DFT results

Formula	Space group	Case	Theory	Result
monoclinic HfO2	P21/c	La on Hf's site next to Nb on Hf's site, charge +2, spin 1, about C1 symmetry, nucleus: O with 3 Hf at 2.13 to 2.16 Å, 1 O at 2.36 Å and 1 La at 2.37 Å, 2.36 Å from the atom with the most spin	PBEsol on HSE06 geometries	¹⁷O isotropic hyperfine coupling constant -2.04 MHz; ¹⁷O anisotropic HFCC A_aniso (A∥ = A_iso + 2A_aniso) -5.65 MHz; site spin magnetisation (Voronoi-cell integration) 0.070 electrons
alpha-Al2O3	-	substitutional Pt impurity at the Al site, charge -1, spin 1, about C3 symmetry, nucleus: O with 3 Al at 1.81 to 1.95 Å and 1 Pt at 2.22 Å, 2.22 Å from the atom with the most spin, mean of 3 alike	PBEsol on HSE06 geometries	¹⁷O isotropic hyperfine coupling constant -39.1 MHz; ¹⁷O anisotropic HFCC A_aniso (A∥ = A_iso + 2A_aniso) -9.72 MHz; ¹⁷O CQ 2.07 MHz; site spin magnetisation (Voronoi-cell integration) 0.118 electrons